We ran RPBE on r2SCAN+rVV10 geometries on the short-circuited MoSi$_2$/o-Hf$_{0.5}$Zr$_{0.5}$O$_2$/MoSi$_2$ heterostructure (polar Pca2_1 phase, Si-terminated electrodes, all layers (001)-oriented) (8 cation planes thick, ordered alloy, tetragonal MoSi2 strained to fit the film, abrupt single-domain model, polarization counted from cubic fluorite) (remark: the same calculation in r2SCAN+rVV10 missed its lab check; includes any change in the interface's bonding) and found that its change in electron barrier height on polarisation reversal (pointing away from the electrode minus towards it) is -0.94 eV.
When Pt$_\text{Ta}$ in LiNbO3-type lithium tantalate (Δμ$_i$ = 0 for all elements, relative to the elemental phases) is calculated with hybrid DFT (HSE06) (remark: a hybrid suits this metal reservoir poorly; not checked against measurements), the formation energy (E$_F$ = E$_g$/2) is 9.40 eV, the most stable charge state with the Fermi level at midgap is -1 e, the formation energy (charge +3, Fermi level at VBM) is 7.53 eV, the formation energy (charge +2, Fermi level at VBM) is 8.11 eV, the formation energy (charge +1, Fermi level at VBM) is 9.26 eV and the formation energy (charge 0, Fermi level at VBM) is 10.60 eV.
We ran RPBE on tantalum carbide in #225 (stretched along [110], otherwise unconstrained) (remark: the same calculation in r2SCAN missed its lab check; in r2SCAN an instability sets in before the peak) and found that its ideal tensile strength σ$_{ideal}$ at the first Cauchy stress maximum is 57.4 GPa.
We ran PBEsol on HSE06 geometries on As on Ga's site next to Te on As's site in zinc-blende GaAs in F-43m (charge 0, spin 1/2, about C3v symmetry, nucleus: As with 3 Ga at 2.44 to 2.45 Å and 1 As at 2.51 Å, 2.51 Å from the atom with the most spin, mean of 3 alike) (remark: the isotropic part lacks core polarization; in a test radical the isotropic part was over 25% off the all-electron value) and found that its ⁷⁵As isotropic hyperfine coupling constant a$_{iso}$ is 87.9 MHz and its ⁷⁵As anisotropic hyperfine constant b (A∥ = a + 2b) is 23.0 MHz.
We ran DFT (r2SCAN) on cleavage on the (110) plane of TaN in Fm-3m (cut between atomic planes 1.55 Å apart, with Ta and N outermost on both sides) (remark: in r2SCAN the structure is unstable, or nearly so, even before it's strained) and found that its broken-bond density is 29.3 per nm².
We ran DFT-PBEsol on the step running along the [001] direction on the (110) facet of copper in #225 (single-layer height, without reconstruction) (remark: the same calculation in r2SCAN+rVV10 missed its lab check; not converged with the slab's thickness or the k-mesh; sensitive to numerical error, as the lowest step costs so little) and found that its step energy ratio β/β_[1-10] (per unit length) is 15.89.
We ran r2SCAN on r2SCAN+rVV10 geometries on the reaction Si-C + CH3OH → Si-OCH3 + H-C of one molecule with one Si-C bond in hydrogen-free silicon oxycarbide glass with 9 atomic percent carbon (simulated as Si$_{42}$C$_{10}$O$_{64}$) (scission of one typical 1.95 Å bond, first shell of attacked Si: 2 O + 2 C, of departing C: 4 Si, Si–C–Si angles involving this bond 96°, 103° and 127°) (remark: the same calculation in r2SCAN+rVV10 missed its lab check on reaction energies; the glass is a bond-switching model) and found that its reaction energy relative to the gas-phase molecule and the pristine glass (negative = exothermic) is 1.15 eV.
When a free-standing (010) slab of polar orthorhombic (Pca21) HfO$_2$ with 6 cation layers (polar axis c, 2×1 cell, bare, doped with 1 Ti for Hf per 53 Å² cell, dopants in the outermost cation layer at the face with the higher vacuum level before doping) is calculated with r2SCAN+rVV10 (remark: this method missed its lab check), the energy of Ti segregation from the film's central layers (negative if exothermic) is -0.781 eV per Ti.